Simulation summary

- Zr$_4$AgIn$_3$ (space group I4/mmm, No. 139): r2SCAN ⟨ε$_2$^inter⟩ (800–2500 nm) 31
- Sr2NbMoO6 (space group P21/c): r2SCAN+U splitting between the top valence band and the next same-spin band 0.30 eV
- Y6Ag5Bi (space group Immm): r2SCAN volume-normalized absorption cross section of a small nanosphere in water (400–700 nm) 22 μm²/μm³, volume-normalized absorption cross section of a small nanosphere in water (700–1350 nm) 7.9 μm²/μm³
- NbRuTe (space group R$\bar{3}$m, No. 166): r2SCAN+rVV10 energy width ΔE of the hyperbolic window 0.02 eV, ⟨ε$_2$^inter⟩ (800–2500 nm) 3.3
- BaCa$_2$Pd$_2$ (space group C2/m, No. 12): r2SCAN resistivity–mean free path product along the worst axis 31.3 ×10⁻¹⁶ Ω m²
- delafossite AgScO2 (space group R-3m): r2SCAN K/G 3.44, compressional wave velocity 5.83 km s⁻¹, transverse wave speed c$_T$ 2.67 km s⁻¹, Debye-averaged speed of sound 3.01 km s⁻¹, Debye temperature 374 K, minimal lattice thermal conductivity (k$_{min}$) 1.1 W/(m·K)
- CaAg6Ga2 (space group P4/mmm): r2SCAN mean net atomic charge of Ca from Bader analysis 1.42 e, mean net atomic charge of Ag from Bader analysis -0.17 e, mean net atomic charge of Ga from Bader analysis -0.20 e
- CaRuF$_6$ (space group P312, No. 149): r2SCAN shortest Ru–F bond length 1.92 angstrom, shortest Ca–F bond length 2.27 angstrom